{"compound": "Ir2RhAg", "space_group": "Pmm2, No. 25", "method": "PET-OMat-S (machine-learned potential)", "average volume per atom [Å³ per atom]": 15.1}
{"compound": "In5Al2P4As3", "space_group": "R3m, No. 160", "method": "r2SCAN", "hole effective mass (harmonic mean over directions) [m_e]": 0.203}
{"compound": "Sc3PtRh2Ga3", "space_group": "P-62m", "method": "LDA (VWN)", "electronic DOS in a window of about ±0.2 eV centered on the Fermi energy [states/eV per atom]": 0.696}
{"compound": "Y2CS", "space_group": "R3m, No. 160", "system": "-2.25% equibiaxial strain in (11-20)", "method": "HSE06", "calculated band-gap energy [eV]": 0.95}
{"compound": "half-Heusler NbRuSb", "space_group": "F-43m", "method": "HSEsol", "calculated band-gap energy [eV]": 1.00}
{"compound": "RhPd", "space_group": "P-3m1, No. 164", "method": "PBEsol", "phonon-limited basal-plane resistivity at 300 K [uOhm cm]": 13.21, "ρph(300 K) along c [uOhm cm]": 13.65, "electron-phonon interaction constant lambda": 0.414, "average distance an electron travels between collisions at 300 K [nm]": 4.454}
{"compound": "Sn5SSe3Te", "space_group": "R3m, No. 160", "method": "r2SCAN", "ΔHf [eV atom⁻¹]": -0.38}
{"compound": "Y3GaAl2N6", "space_group": "P3m1", "method": "MACE-MPA-0 (machine-learned potential)", "average volume per atom [Å³ per atom]": 14.6}
{"compound": "WFe2ScN", "space_group": "P4/mmm, No. 123", "method": "HSE06", "electronic DOS in a window of about ±0.4 eV centered on the Fermi energy [states/eV per atom]": 0.359, "spin polarisation of the electronic states near the Fermi level [%]": -9.57, "largest local magnetic moment (spin contribution) [Bohr magnetons]": 2.828}
{"compound": "AgSO4", "space_group": "P-1, No. 2", "system": "-1.5% equibiaxial strain in (010)", "method": "HSE06", "remark": "doubtful", "calculated min. direct gap [eV]": 1.196}
{"compound": "Sc3AsS2Se4", "space_group": "Cm", "system": "+2.25% uniaxial strain along [010]", "method": "r²SCAN+D3(BJ)", "calculated min. direct gap [eV]": 1.243}
{"compound": "RbCa4P2As", "space_group": "P4/mmm, No. 123", "method": "HSE06", "ΔHf [eV atom⁻¹]": -0.96}
{"compound": "BaLa2Se4", "space_group": "Fd-3m, No. 227", "method": "PBEsol", "frequency of the lowest Γ-point optical mode (negative values denote imaginary frequencies) [cm^-1]": 33.94, "mean electronic dielectric constant ε∞": 5.501, "long-wavelength refractive index n∞ averaged over polarisation directions": 2.345, "refractive index difference ne − no": 0.000}
{"compound": "CaScCu2Pb2", "space_group": "P-3m1", "method": "r2SCAN", "electronic DOS in a window of about ±0.2 eV centered on the Fermi energy [states/eV per atom]": 0.413}
{"compound": "SrMnCoP2", "space_group": "I-4m2, No. 119", "method": "HSE06", "electronic DOS in a window of about ±0.2 eV centered on the Fermi energy [states/eV per atom]": 0.295}
{"compound": "K5NaO2S", "space_group": "Cm, No. 8", "method": "PBEsol", "average distance d_avg from K to the 2 nearest atoms [Å]": 2.572, "average distance d_avg from Na to the 2 nearest atoms [Å]": 2.281}